Simulation summary

Within r²SCAN, FeNi<sub>2</sub>P (Pnma) is found to have a states at the Fermi level of 0.41 per eV per atom.
Within r²SCAN, Y3ZnSn2 (Pnma) is found to have a states at the Fermi level of 0.51 per eV per atom.